DFT results

We ran HSE06+D3 on Sc6SnTe10 [No. 166] (-1.5% biaxial strain in the (0001) plane) and found that its strain normal to the (0001) plane is 0.858 %.